DFT results

Within HSE06 on r2SCAN+rVV10 geometries, perovskite SrTiO₃ with 1 Sr substituting for Ti and 1 O vacancy per 8 formula units (stress-free, lowest-energy arrangement identified) (remark: not checked against measurements) is found to have an energy relative to 0.875 perovskite SrTiO3 + 0.25 rock-salt SrO of 350.9 meV per formula unit.